Calculated properties

At the optB86b-vdW level, Nb3As2Te2 (R-3m) shows a magnetization M of 0.00 μB/atom.